Computed values

According to DFT-r2SCAN, InCu2ScO4 (space group #164) (biaxially strained by -3% in the (0001) plane) has a cell length a of 3.168 Å, a cell length c of 11.70 Å, a ρ_calc of 5.727 g/cm3, an avg. NN distance r_NN of 1.908 Å, a shortest center-to-vertex distance in the Cu coordination polyhedron of 1.829 Å and a longest center-to-vertex distance in the Cu coordination polyhedron of 1.843 Å.